Simulation summary

An O atom (bonded to 3 Mo of the surface) of reacted SOCl2 (split into S (on Mo), O (on Mo) and 2 × Cl (on Mo)) on clean Mo(110) surface (coverage 0.89 per nm²) was studied in r2SCAN+rVV10 (remark: other products may be lower), where its shortest bond length O-Mo (to the surface) equals 2.01 Å, its longest bond length O-Mo (to the surface) equals 2.05 Å and its height above the adsorbate-free surface's top heavy atom equals 1.2 Å.